We ran HSE06 on r²SCAN+rVV10 geometries on a free-standing (110) film of 8 cation layers cut from tetragonal (P42/nmc) HfO2 (indexed on a 3.6 × 3.6 × 5.2 Å cell, with 2 H2O taken up on each face per 26 Å² cell) (remark: not checked against measurements) and found that its energy of the uncleaved crystal above the bulk monoclinic phase (space group P21/c) is 154.7 meV per cation. When a free-standing (110) slab of cubic (Fm-3m) ZrO$_{2}$ with 5 cation layers (adsorbate-free, no symmetry breaking allowed) is calculated with HSE06 on r²SCAN+rVV10 geometries (remark: not checked against measurements), the energy of the uncleaved crystal above the bulk monoclinic phase (space group P21/c) is 169.9 meV per cation. We ran one-shot HSE06 on r²SCAN+rVV10 orbitals and geometries on a freestanding (001)-oriented tetragonal Hf$_{0.5}$Zr$_{0.5}$O$_{2}$ (P42/nmc) thin film with a thickness of 6 cation layers (indexed on a 3.6 × 3.6 × 5.2 Å cell, Hf and Zr in alternate planes, in-plane lattice relaxed, with areas as cut, bare) (remark: not checked against measurements) and found that its energy of the uncleaved crystal above the bulk monoclinic phase (space group P21/c) is 125.5 meV per cation.